According to HSE06, Au2Ge (Pbcn, no. 60) has a theoretical band gap E_g of 0.00 eV.

According to HSE06, Sr2Sb2O5 (Pnma) has a theoretical band gap E_g of 3.09 eV.

At the r2SCAN+rVV10 level, SrCaAgSb (F-43m, no. 216) shows a theoretical band gap E_g of 0.14 eV.

At the HSE06 level, Ta2WSeS5 (Cm) shows a theoretical band gap E_g of 0.00 eV.

At the r²SCAN level, RbCeVO5 (C2/c, no. 15) shows a theoretical band gap E_g of 2.28 eV.

According to HSE06, KBa2O (Cmme) has a theoretical band gap E_g of 0.00 eV.

At the r²SCAN level, Mg3Al5 (P63/mmc) shows a theoretical band gap E_g of 0.00 eV.

At the HSE06 level, K2MoO3S (C2/m, no. 12) shows a theoretical band gap E_g of 4.03 eV.